With EV93, we obtain for VCaAs2O8 in C2/m a total magnetic moment per atom of 0.08 μB/atom.
Calculations on a (001)-oriented slab of Ni3Nb (ca. 14 Å thick, outermost niobium exchanged for tin) with DFT-PBEsol yield a N(E) within ~0.2 eV of EF of 0.750 states/eV per atom.
With HSE03, we obtain for V3Ti in Fm-3m a N(E) within ~0.4 eV of EF of 1.448 states/eV per atom.
Calculations on AuBa2O2Br in R-3m with DFT-PBEsol yield a bulk modulus K of 45 GPa.
Calculations on the (10-10) surface of manganese monogermanide (MnGe) in P6/mmm (11.6 Å thin film) with DFT-HSE06 yield a WF of 4.42 eV.
With DFT-r2SCAN, we obtain for Va_La^{0} in GaRhLa in P63/mmc (24-atom simulation cell) an average outward displacement of the defect's nearest neighbors of 0.015 angstrom and a maximum displacement of a host atom from its unrelaxed position of 0.212 angstrom.
Calculations on ordered PbSi1.5Ge2.5 in Imm2 with DFT (LDA) (remark: doubtful: it includes the strain energy of another functional's geometry) yield an enthalpy of formation of 0.17 eV atom⁻¹.
Calculations on ordered Pt2AgSe0.5S2.5 in Cm with PET-OMat-S+D3(BJ) (machine-learned potential) yield a cell volume per atom of 18.2 Å³ per atom.
Calculations on vanadium replacing titanium in Ga4Nb2Ti in I4/mmm (1 in every 4 substituted) with DFT-PBEsol yield a N(E) within ~0.4 eV of EF of 0.452 states/eV per atom, a degree of spin polarisation around EF of 9.37 %, a total spin magnetic moment of the cell of 1.009 μB and a maximum site-projected spin moment of 1.458 μB.
Calculations on Eu2PI(11-20) surface in R-3m (4.3 Å thin film) with SevenNet-l3i5 (machine-learned potential) yield a surface energy σ of 0.55 J/m2.
Calculations on Zr3Hf2N4(10-11) surface in P-3m1 (10.9 Å thin film) with DFT (LDA) yield a computed VBM–CBM gap of 0.00 eV.
Calculations on Ga4Ni4Ru3FeMn4 in P-43m with DFT-PBEsol yield a cell volume per atom of 12.2 Å³ per atom.